DFT results

At the r2SCAN level, an In atom (bonded to 6 O; to 5 O without the defect; 2.72 Å from the defect) at interstitial H (charge -1; as a hydroxyl; nearest metals Zn at 2.4 Å, Ga at 2.6 Å, In at 2.6 Å, In at 2.7 Å and Ga at 2.9 Å) in amorphous InGaZnO4 of low density (5.24 g/cm³) (remark: not checked against measurements; a learned potential made the glass; metals trap two of the electrons, and in HSE06 such forms are almost never as stable as charge +1; without the cell's charged background, about 0.2 eV higher per unit of positive charge; with the core hole its sign may differ) shows an initial-state In 1s binding energy relative to the average for indium in the defect-free film of -0.54 eV and an initial-state chemical shift of the In 1s XPS binding energy from the same atom's defect-free value of 0.12 eV.